First-principles data

In experiments on CaGeO3 (triclinic, P-1), the formation enthalpy is -1285.3 kJ/mol (298 K). r2SCANh predicts that CaGeO3 perovskite (space group Pnma) has a ΔE_f of -2.48 eV/atom.

r2SCAN meta-GGA gives MoPt3 (space group Pm-3m, cubic) a ΔE_f of -0.17 eV/atom.